Calculated properties

Mn4CoIr3Si4 (#6) / PET-OMat-S (machine-learned potential) / heat of formation: -0.5 eV atom⁻¹
ZrTiS2 (#99) / DFT (LDA) (remark: doubtful: it includes the strain energy of another functional's geometry) / heat of formation: -1.7 eV atom⁻¹
CsScW2O8 (#164) / DFT-PBE / heat of formation: -2.6 eV atom⁻¹
Pd3PtGe2Si2 (#6) / DFT-PBE (remark: doubtful: it includes the strain energy of another functional's geometry) / heat of formation: -0.5 eV atom⁻¹
Mg2Cd3HgTe6 (#5) / LAK (remark: doubtful: it includes the strain energy of another functional's geometry) / heat of formation: -0.6 eV atom⁻¹
HfSeTe (#156), ultrathin sheet, thickness 1 layer / PET-MAD-S 1.6 (machine-learned potential) (remark: doubtful: it includes the strain energy of another functional's geometry) / heat of formation: -1.2 eV atom⁻¹
monoclinic indium monoselenide, ultrathin sheet, thickness 1 layer / r²SCAN+D3(BJ) / heat of formation: -0.5 eV atom⁻¹
AgCuI2 (P21/m) / rSCAN (remark: doubtful: it includes the strain energy of another functional's geometry) / heat of formation: -0.3 eV atom⁻¹
Li4ZnCd3P4 (#215) / DFT-PBE / heat of formation: -0.5 eV atom⁻¹
rutile HfO2 (P42/mnm) / MACE-MPA-0+D3(BJ) (machine-learned potential) / heat of formation: -3.8 eV atom⁻¹; vs experiment: HfO2 (monoclinic, P21/c): formation enthalpy -1144.7 kJ/mol (298 K)
PbSbAsO6 (#149) / MACE-MPA-0 (machine-learned potential) / heat of formation: -1.5 eV atom⁻¹
GaAlO3 (#8) / DFT-PBEsol / heat of formation: -2.5 eV atom⁻¹
Al5P3As2 (#160) / PET-OMat-S+D3(BJ) (machine-learned potential) / heat of formation: -0.5 eV atom⁻¹
Ru2Ir2CuAl3 (#119) / WC (remark: doubtful: it includes the strain energy of another functional's geometry) / heat of formation: -0.5 eV atom⁻¹
monoclinic gallium(III) oxide / PW91 (remark: doubtful: it includes the strain energy of another functional's geometry) / heat of formation: -1.8 eV atom⁻¹; vs experiment: formation enthalpy -1089 kJ/mol (298.15 K)
CsBaI3 (#62) / DFT (r2SCAN) / heat of formation: -2.1 eV atom⁻¹